Calculated properties

sodium lithium barium antimonide NaLiBa₂Sb₂ (Pmma)
functional: r2SCAN+rVV10
density-of-states mass of the electrons: 0.76 mₑ
electron mass in the lightest direction: 0.29 mₑ
electron mass in the heaviest direction: 0.57 mₑ
electrons' distance to the next band at their edge: 0.05 eV
density-of-states mass of the holes: 0.32 mₑ
hole mass in the lightest direction: 0.14 mₑ

LuAlF6 (Pn-3)
functional: r2SCAN
net magnetic moment: 0.00 μB/atom

calcium silver sulfide CaAg₂S₂ (P3̄m1)
functional: DD-RSH-CAM with spin-orbit coupling
computed band gap: 2.23 eV

Ti3O5 (C2/m)
functional: r2SCAN+rVV10
largest atomic moment: 0.30 μB
magnetisation: 0.10 T
size of the spin polarisation at Fermi level: 51 %
lead of parallel spins over the best other order: 10.2 meV per magnetic atom

C15 LaNi₂ (Fd3̄m)
functional: r2SCAN+rVV10
formation energy: -0.26 eV/atom
experiment: LaNi2 (phase not stated): formation enthalpy = -0.207 eV/atom

HfZrN2I2 (Pmm2)
functional: r2SCAN+D4
density-of-states mass of the electrons: 1.23 mₑ
electrons' least distance to the next band, among the states near their edge: 1.65 eV
electron mass in the lightest direction: 0.30 mₑ
electrons' distance to the next band at their edge: 1.78 eV
density-of-states mass of the holes: 0.74 mₑ
holes' least distance to the next band, among the states near their edge: 0.17 eV

silver iron selenide AgFeSe₂ (Pmc2₁)
functional: r2SCAN+rVV10
density-of-states mass of the electrons: 6.25 mₑ
electron mass in the lightest direction: 1.41 mₑ
electron mass in the heaviest direction: 15.85 mₑ
electrons' distance to the next band at their edge: 0.00 eV
density-of-states mass of the holes: 0.98 mₑ
hole mass in the lightest direction: 0.59 mₑ

LiTlBi2 (P4/mmm)
functional: r2SCAN+rVV10
formation energy: -0.20 eV/atom